Computed values

aqueous [Ru(C2H3N3)(H2O)5]³⁺, octahedral, doublet, ligand bound by 1 ring N, protonated at ring N; ligand, in any protonation state: 1,2,3-triazole; ωB97M-V/SMD//B3LYP-D4 with no outer waters; Ru-N(ring) bond order (Wiberg): 0.51; minimum Ru–water Wiberg bond order: 0.34; largest Ru–water Wiberg bond order: 0.41
Ru(CH3N5)2(OH)2(H2O)2⁺ (aq), octahedral, doublet, ligand bound by 2 ring N, protonated at ring N ×2; ligand, in any protonation state: 5-aminotetrazolate; ωB97M-V/SMD//B3LYP-D4 with no outer waters; Ru-N(ring) bond order (Wiberg): 0.38; Wiberg index for the ruthenium–hydroxide bond: 0.65; ruthenium–water Wiberg bond order (WBO): 0.26
aqueous [Ru(CH2N4)(OH)(H2O)4]²⁺, octahedral, doublet, ligand bound by 1 ring N, protonated at ring N; ligand, in any protonation state: tetrazolate; ωB97M-V/SMD//B3LYP-D4 with no outer waters; Ru-N(ring) bond order (Wiberg): 0.46; Wiberg index for the ruthenium–hydroxide bond: 0.81; minimum Ru–water Wiberg bond order: 0.27; largest Ru–water Wiberg bond order: 0.37